First-principles data

According to DFT-PBEsol, the band of the bend of OH bonded to Si (one mode per cell) at the reacting site after the step O-HfCl3* + H2S → O-HfCl2(SH)* + HCl (earlier: HfCl4 binds at O-H and loses Cl as HCl) on SiO₂(101) (α-cristobalite, 4.9 single silanols/nm²) (cell area 1.6 nm²) (remark: not checked against measurements; the product may have lower forms; rough, from few k-points) has an in-plane infrared intensity I_x + I_y per cell of 120 km/mol.
At the DFT-PBEsol level, the band of the bend of CH bonded to C and Si (the highest in wavenumber of 3 such; one mode per cell) at the reacting site after the step C2H2(g) → C2H2* (at the two atoms of one dimer (bare Si and bare Si)) on otherwise H-covered Si(001)-2×1 (2.4 nm² cell) (remark: not checked against measurements; the product may have lower forms) shows an out-of-plane IR intensity per cell of 0.0 km/mol.
According to r2SCAN+rVV10, the band of the rock of CH3 bonded to N (mixed with the antisymmetric deformation of CH3 bonded to N; the highest in wavenumber of 3 such; 2 modes per cell) at the reacting site after the step N-H* + SiMe2(NMe2)2 → N-SiMe(NMe2)2* + CH4 on β-Si₃N₄(0001) with NH₂ and NH coverages of 6.0 and 6.0 nm⁻² (cell area 1.5 nm²) (remark: not checked against measurements; the product may have lower forms) has an out-of-plane IR intensity per cell of 19 km/mol.
At the rev-vdW-DF2 level, the band of the bend of OH bonded to Hf (one mode per cell) at the reacting site before the step O-H* + HfCl4 → O-HfCl3* + HCl on hydroxylated monoclinic HfO₂(1̄11) slab carrying 2.3 bridging and 2.3 terminal OH groups per square nanometer (cell area 1.3 nm²) (remark: not checked against measurements) shows an out-of-plane IR intensity per cell of 23 km/mol.